* hydroxylated anatase TiO2(001) slab with 4.7 terminally bound OH per nm² of surface, Si atom (in SiH3; bonded to 3 H, and to O of the surface) of the adsorbed product of the step O-H* + SiH3(NiPr2) → O-SiH3* + HNiPr2, surface coverage 0.78 nm⁻²: r2SCAN+rVV10 (remark: the real surface's full reconstruction is left out; the product may have lower forms) r(Si-H) 1.48 Å, distance from adsorbate Si to the bonded surface O atom 1.66 Å, Δz above the uppermost heavy atom of the adsorbate-free surface 1.5 Å
* β-Ga2O3 (space group C2/m), C incorporated on the O sublattice next to a vacancy on the O sublattice, on O bonded to 3 Ga at 1.91 Å on average and O bonded to 4 Ga at 2.01 Å on average, magnetization 1 μB per cell at charge +1 and 0 μB per cell at charge 0, not the lowest-energy form at charge 0: DD-r2SCAN (remark: one charge is never the lowest (negative U)) generalized coordinate change ΔQ, charge states +1/0 3.37 amu^½ Å, peak atomic displacement for the +1/0 charge-state pair 0.39 Å
* one CO molecule on free-standing monolayer h-BN with a triangular 16-atom hole (ten B and six N) whose 12 rim atoms are replaced by O, physisorbed on the upper side of the relaxed defect, whose two faces are inequivalent: HSE06-D3(BJ) on r2SCAN+rVV10 geometries computed E_LUMO − E_HOMO at Γ (112 sheet atoms per periodic cell) 6.03 eV
* GaN (space group P63mc), Ga primary knock-on atom (PKA), wurtzite phase, 74 eV PKA bonded to 4 N, 192 atoms, T = 0 K, launched ~3° off [11-20] and 33° off the vector to a bonded neighbor, aimed to miss the Ga atom 3.2 Å ahead by 0.2 Å, one MD run: DFT (r2SCAN) (remark: not checked against measurements; the pseudopotentials are a few % off in the closest collision) max. PE over trajectory frames (perfect lattice taken as zero) 50.12 eV